## Ca2GdYLi4Pb4 (space group C2/m)
r²SCAN results
net spin moment: 0.59 μ_B/atom

## Lu4Sc2IrO12 (space group P1)
r²SCAN results
remark: doubtful
harmonic mean of the directional hole effective masses: 2.744 mₑ

## Hf2TiN2O3 (space group Amm2), neutral vacancy on the Hf sublattice (site 1 of 3), 48-atom cell, chemical potentials of the pure elements
MACE-MPA-0 (machine-learned potential) results
defect formation enthalpy ΔHf: 8.33 eV

## Cd2SnGeAs4(100) (space group I-42m), 8.8 Å thick film
HSE06 results
ionisation energy: 5.12 eV

## Cd5ZnS5Se (space group Cm), As substituting for S (site 1 of 5), 10% As
r²SCAN results
theoretical largest gap near EF: 1.093 eV
theoretical energy gap between occupied and unoccupied states: 0.000 eV

## dihafnium sulfide (Hf2S) (space group P6_3/mmc), Re-for-Hf substitution, 1/16 substitution
HSE12s results
density of electronic states g(E) within roughly 0.4 eV on either side of the Fermi level: 0.243 states/eV per atom

## SrAuN (space group P4/nmm)
HSE06 results
theoretical bandgap: 0.00 eV

## Co7Cu (space group Fm-3m), Ag-for-Cu substitution, 1/4 substitution
PBEsol results
lattice parameter a: 6.992 Å
average distance from the dopant site to its 12 nearest neighbors: 2.528 Å
volume change per atom: 1.593 %

## Ti4In3(0001) (space group P6_3/m), 11.8 Å thick film
HSE06 results
theoretical bandgap: 0.00 eV

## strontium zinc tungstate (Sr2ZnWO6) (space group I4/m), (100) surface plane, 5.5 Å thick film
PET-OMat-S+D3(BJ) (machine-learned potential) results
surface energy: 1.17 J m-2

## trisilver arsenate (Ag3AsO4) (space group P-1), neutral interstitial As, 32-atom cell, chemical potentials of the pure elements
AM05 results
remark: doubtful: it includes the strain energy of another functional's geometry
defect formation enthalpy ΔHf: 1.54 eV

## TiNb2 (space group I4/mmm), (100) surface, 11.4 Å film
optB88-vdW results
E_vac − EF: 3.17 eV

## Nb2Co2In (space group P4/mbm), (100) surface, 14.0 Å film
vdW-DF results
theoretical bandgap: 0.00 eV

## InGa2NAs2 (space group P1)
r²SCAN results
density of electronic states g(E) within roughly 0.4 eV on either side of the Fermi level: 0.064 states/eV per atom

## GeBi4Te7 (space group P-3m1)
HISS results
theoretical largest gap near EF: 1.104 eV
theoretical energy gap between occupied and unoccupied states: 1.104 eV
measured: band gap = 0.21 eV (electrical resistivity)

## BaYIn2(110) (space group P4/mmm), 8.3 Å thick film
PBEsol results
density of electronic states g(E) within roughly 0.2 eV on either side of the Fermi level: 0.669 states/eV per atom

## Ti3TaMo8(001) (space group Immm), 4.8 Å thick film
r2SCAN+SOC results
E_vac − EF: 3.81 eV

## RaCrS2 (space group P4/nmm)
r²SCAN results
net spin moment: 1.00 μ_B/atom

## LaBiO3 (space group R-3), (10-11) surface, 10.2 Å film
PBEsol results
surface energy: 0.76 J m-2

## K3ScTa2O9 (space group P-3m1), W-for-Ta substitution, 16.7% W substitution
LDA results
density of electronic states g(E) within roughly 0.4 eV on either side of the Fermi level: 0.483 states/eV per atom

## L12 PdCu3 (space group Pm-3m), Co substituting for Pd, 1 in 8
PBEsol results
energy of substitution: 1.23 eV

## BaCuSn (space group P63/mmc), neutral Sn vacancy, 24-atom cell, from the pure elements
r²SCAN results
defect formation enthalpy ΔHf: 1.89 eV

## Cs2Cd2OSe2 (space group C2/m)
HISS+SOC results
theoretical bandgap: 2.84 eV

## Ir3Rh, (0001)-oriented slab, ca. 11 Å thick, outermost iridium exchanged for zinc
HSE06 results
E_vac − EF: 4.63 eV